formula & symmetry & case & theory & remark & result & measured \\
\hline
CdBe$_4$S$_3$Se$_2$ & R3m, rhombohedral & neutral O$_\text{i}$ defect, 40-atom cell, from the pure elements & SevenNet-l3i5 (machine-learned potential) & - & E$_f$ -0.4 eV & - \\
SnSi$_4$Ge$_5$ & I-4, tetragonal & Al$_\text{Si}$ defect, 1 in 12 & SCAN & doubtful: it includes the strain energy of another functional's geometry & substitution energy 0.3 eV & - \\
cubic CdF$_2$ & - & (111)-oriented surface, 12.5 Å film & WC & - & electron affinity 5.1 eV & CdF2 (fluorite, Fm-3m): electron affinity = 4 eV (single crystal, photoemission yield) \\
MgPbSeTe & R3m, rhombohedral & - & DFT (LDA) & without LO-TO splitting & ω$_{max}$(Γ) 212 1/cm & - \\
MgCd$_3$Zn$_4$O$_8$ & Cm, monoclinic & - & MACE-MPA-0 (machine-learned potential) & - & K$_0$ 106 GPa & - \\
HfZrN$_2$ & P-6m2, hexagonal & under -1.2% of biaxial strain in the (0001) plane & DFT (PBEsol) & - & DOS near E$_F$ (about ±0.4 eV) 0.258 states/eV per atom & - \\
Y$_2$Sc$_3$N$_5$ & Immm, orthorhombic & Si$_\text{N}$ defect (next to 4 Sc and 2 Y), 1 in 15 & DFT (LDA) & doubtful & net spin magnetic moment per cell 0.491 μ_B; largest atomic spin magnetic moment 0.083 μ_B & - \\
LaCe2Ir9 & R3m & - & DFT (LDA) & - & formation energy referenced to the R-3m phases of LaIr$_3$ and CeIr$_3$ 6.480 meV atom⁻¹ & - \\
PtPdSi$_2$ & Pmn2$_1$, orthorhombic & - & DFT (PBEsol) & - & unit cell dimension a 3.533 Å; cell parameter along the b axis 5.573 Å; unit-cell parameter c 6.003 Å; density 10.05 g/cc; mean nearest-neighbor separation 2.429 Å; shortest nearest-neighbor distance 2.422 Å & - \\
Ba$_2$HfZrO$_6$ & P4/mmm, tetragonal & Sn$_\text{Hf}$ defect, 1 in 4 & DFT (r2SCAN) & - & calculated largest gap near E$_F$ 3.883 eV; calculated occupied-unoccupied gap 3.883 eV & - \\
Rh & - & (110) film, about 13 Å thick & DFT (PBE) & - & WF 4.7 eV & - \\
B$_6$P & R-3m, rhombohedral & neutral P$_\text{B}$ defect (next to 5 B and 1 P), 28-atom cell & DFT (PBEsol) & - & calculated largest gap near E$_F$ 1.396 eV; calculated occupied-unoccupied gap 0.000 eV & undoped B6P (boron carbide type, R-3m): band gap = 3.3 eV (300 K, indirect, E perpendicular to c, optical absorption) \\